{"formula": "zinc-blende ZnSe", "sg": "F-43m", "case": "Si on Zn's site, charge +2", "xc": "hybrid DFT (HSE06)", "on-site force constant of Si (in any direction) [eV/Å²]": 14.0}